{"formula": "TiWO4", "sg": "Pmma", "case": "(100) face, thickness t = 7.9 Å", "xc": "PBEsol", "mean distance to the nearest neighbour [Å]": 1.863, "distance between the film's outermost nuclei [Å]": 6.972, "shortest distance between two atoms [Å]": 1.778}
{"formula": "NiPd2IrSi2", "sg": "P3m1", "case": "(11-20) face, thickness t = 5.9 Å", "xc": "PBEsol", "mean distance to the nearest neighbour [Å]": 2.347, "distance between the film's outermost nuclei [Å]": 4.177, "shortest distance between two atoms [Å]": 2.300}
{"formula": "hexagonal ZnSe", "case": "(10-10) face, thickness t = 14.0 Å", "xc": "PBEsol", "remark": "doubtful: it includes the strain energy of another functional's geometry", "surface energy [J/m²]": 0.43, "measured": "ZnSe (F-43m): surface energy = 0.6 J/m² ((110) face, fracture energy, fracture experiments)"}
{"formula": "AlInO3", "sg": "R3c", "case": "(11-20) face, thickness t = 10.4 Å", "xc": "MACE-MPA-0 (machine-learned potential)", "surface energy [J/m²]": 1.24}